Computed values

formula & system & theory & remark & thermodynamic charge transition level ε(+3/+2) above the valence-band maximum of bixbyite In2O3 [eV] & thermodynamic charge transition level ε(+3/+1) above the valence-band maximum of bixbyite In2O3 [eV] & thermodynamic charge transition level ε(+2/+1) above the valence-band maximum of bixbyite In2O3 [eV] \\
\hline
W on In's site with added H near the interface of amorphous Al2O3 on bixbyite In2O3(001) & 6.6 Å into the bixbyite In2O3 from interface 1 & r2SCAN & one site in one model; one charge is only metastable; the passivant doesn't stay bonded at the defect; the same calculation in HSE06 missed its lab check & 2.39 & 2.30 & 2.21 \\